Computed values

PBEsol ΔSCF on r²SCAN+rVV10 geometries run on Ir(111)-(2×2)-O (θ = 1/4, fcc sites), surface Ir atom (bonded to 9 Ir, and to C of the adsorbate; 1.2 Å below the adsorbate-free surface's top heavy atom) beside intact adsorbed CH3, at a coverage of 0.98/nm² finished: BE(Ir 4f7/2) relative to the Fermi edge with single-line experimental calibration = 60.37 eV, ΔE_B(Ir 4f7/2) relative to the substrate line = -0.44 eV